Calculated properties

Within optB88-vdW//rev-vdW-DF2, the reaction CH3C(CH)NCH* → CH2C(CH)NCH* + H* on Si-terminated CoSi2(111) (remark: not checked against measurements) is found to have a reaction energy for separately adsorbed reactants and products of 0.45 eV. Within optB88-vdW//r2SCAN+rVV10, the reaction O-H* + MoOF4 → O-MoF4(OH)* on native cobalt oxide, modelled as wurtzite CoO(0001) with 5.7 bridging OH/nm² (supercell area of 1.40 nm²) (remark: not checked against measurements; its electronic state is in doubt; other bonds change too; this method nearly closes the oxide's gap) is found to have a reaction energy to the adsorbed products relative to the separated reactants (annealed surface) of -1.80 eV. the loss of one H atom from adsorbed CH$_{3}$N(CH)CH$_{2}$CN(CH$_{3}$)CH$_{3}$ to the Ni(111) surface, leaving CH$_{3}$N(C)CH$_{2}$CN(CH$_{3}$)CH$_{3}$* and H* was studied in RPBE//rev-vdW-DF2 (remark: not checked against measurements), where its reaction energy for separately adsorbed reactants and products equals -0.57 eV. Within r2SCAN+rVV10//rev-vdW-DF2, the reaction MoO2Br2* → MoO2Br* + Br* on Mo(111) (remark: this method puts whole depositions too far uphill) is found to have a reaction energy for separately adsorbed reactants and products of -0.67 eV. the dissociation of Al(acac)Cl₂* into AlCl₂* and acac* on Al/Ir-terminated IrAl(110) (acac: acetylacetonate) was studied in r2SCAN+rVV10//rev-vdW-DF2 (remark: this method puts whole depositions too far uphill), where its reaction energy for separately adsorbed reactants and products equals 0.64 eV. The reaction O-[C3H7Cl2Si]* + MoCl5 → O-MoCl4* + [C3H7Cl2Si]Cl at a full inhibitor layer of trichloro(propyl)silane (bound by Si(nPr)Cl3 + H* → SiC3H7Cl2* + HCl; 2.7 per nm²), less one molecule per cell, on amorphous Al$_{2}$O$_{3}$ film surface with an areal OH density of 7.2/nm² (supercell area of 1.11 nm²) was studied in HSE06-D3(BJ)//r2SCAN+rVV10 (remark: not checked against measurements; one patch of a glass that a learned potential made; the slab has a lower form), where its energy of the adsorbed products relative to the separated reactants equals -0.83 eV and its ΔE$_{r}$ for non-interacting reactants going to non-interacting products equals -0.47 eV. Within HSE06-D3(BJ)//r2SCAN+rVV10, the reaction Si-H* + Ru(dmbd)(CO)3 → Si-Ru(CO)3(dmbd·H)* (Ru(dmbd)(CO)3 = tricarbonyl(2,3-dimethylbutadiene)ruthenium) on H-terminated Si(100)-(2×1), one H per surface dimer atom (supercell area of 1.18 nm²) (remark: not checked against measurements) is found to have an energy of the adsorbed products relative to the separated reactants of -0.55 eV. Within ωB97M-V//r2SCAN+rVV10, the reaction O-[C3H9Si]* + MoO2Cl2 → O-MoOCl2(O[C3H9Si])* at a full inhibitor layer of (dimethylamino)trimethylsilane (bound by SiMe3(NMe2) + H* → SiC3H9* + C2H7N; 2.8 per nm²) on amorphous SiO$_{2}$ film surface with an areal OH density of 4.1/nm² (supercell area of 1.45 nm²) (remark: not checked against measurements; one patch of a glass that a learned potential made; the slab has a lower form) is found to have an energy of the adsorbed products relative to the separated reactants of -0.29 eV. the reaction Ti(N(CH3)2)(Cp)* → Ti(Cp)* + N(CH3)2* on Si/Ti-terminated C54-TiSi2(131) (axes a < b < c) was studied in optB88-vdW//rev-vdW-DF2 (remark: this method puts whole depositions too far uphill), where its reaction energy for separately adsorbed reactants and products equals 0.87 eV. Within optB88-vdW//rev-vdW-DF2, SiClF* → SiF* + Cl* on Ni/Si-terminated NiSi(111) (remark: not checked against measurements) is found to have a reaction energy for separately adsorbed reactants and products of -0.63 eV. Within rev-vdW-DF2, the elementary step AlHF$_{2}$* + * → AlF$_{2}$* + H* on Al$_{3}$Ta(110) with Al termination (remark: this method puts whole depositions too far uphill) is found to have a reaction energy for separately adsorbed reactants and products of 0.75 eV. the elementary step SiF$_{2}$I* → SiF$_{2}$* + I* on the Si-terminated (011) surface of IrSi (axes b < a < c) was studied in RPBE//rev-vdW-DF2 (remark: not checked against measurements), where its reaction energy for separately adsorbed reactants and products equals -0.62 eV. the surface reaction MoOI(a) → MoO(a) + I(a) on the Si termination of hexagonal MoSi$_{2}$(10$\bar{1}$1) was studied in optB88-vdW//rev-vdW-DF2 (remark: this method puts whole depositions too far uphill; the surface itself rearranges), where its reaction energy for separately adsorbed reactants and products equals 0.31 eV. Within RPBE//rev-vdW-DF2, the reaction CH2C(CH)OH* → CH2C(CH)O* + H* on Ru(10-15) (remark: not checked against measurements) is found to have a reaction energy for separately adsorbed reactants and products of -0.84 eV. Within rev-vdW-DF2//r2SCAN+rVV10, the reaction Ru(tmm)(CO)3 → Ru(tmm)(CO)2* + CO (Ru(tmm)(CO)3 = tricarbonyl(trimethylenemethane)ruthenium) at a full inhibitor layer of aniline (bound by aniline + OH* → C6H6N* + H2O; 2.7 per nm²), less one molecule per cell, on amorphous TiO2 with 4.1 OH per nm² (1.46 nm² cell) (remark: not checked against measurements; one patch of a glass that a learned potential made) is found to have an energy of the adsorbed products relative to the separated reactants of 0.25 eV and a ΔE$_{r}$ for non-interacting reactants going to non-interacting products of 0.57 eV. Within rev-vdW-DF2, the decomposition of an adsorbed C6 chain to adsorbed CCCCC and a carbon adatom on the (211) surface of rhodium (chain-C6: a chain of bare carbon atoms) (remark: not checked against measurements) is found to have a reaction energy for separately adsorbed reactants and products of -0.32 eV.